As measured, SnHgTl2Se4 (I-42m) has a density of 7.7871 g/cm³ (tetragonal, X-ray density). tetragonal SnHgTl₂Se₄ [I4̄2m] was studied in r²SCAN, where its theoretical density equals 7.47 g/cc, its energy relative to competing phases equals -9 meV/atom and its cohesive energy equals 2.69 eV per atom.
Within r²SCAN+rVV10, monoclinic NaAl(SO₄)₂ (sodium aluminum sulfate) [C2/m] is found to have a B_0 of 58 GPa.
rhombohedral Pt₃B₂ [R3̄c] was studied in r²SCAN, where its magnetic moment per atom equals 0.00 μB/atom.
Within RPA, on RPBE's structures, the (101̄1) face of rhombohedral Bi₈AuPd₃ [R3̄] is found to have a H adsorption energy (RPA) of 0.47 eV, a CO adsorption energy (RPA) of -0.14 eV and a ΔE_H* − ΔE_CO* at the RPA level of 0.61 eV.